Calculated properties

| Compound | Case | Method | Remark | Core-level Hf 4f7/2 binding-energy shift (relative to the substrate's own line) [eV] |
|---|---|---|---|---|
| OH-terminated amorphous HfO2 (6.7 OH nm⁻²) | Hf atom (in C4H12HfN2; bonded to 2 N, and to 4 O of the surface) of the adsorbed product of the step O-H* + O-Hf(NMe2)3* → (O)2Hf(NMe2)2* + HNMe2 (earlier: Hf(NMe2)4 binds at O-H and loses NMe2 as HNMe2), 0.84 nm⁻² coverage | PBEsol ΔSCF on r²SCAN+rVV10 geometries | its lab check passed, but had no case like this; one small patch, and a learned potential made the glass; the product may have lower forms; less sure for a transition metal in a compound | -0.27 |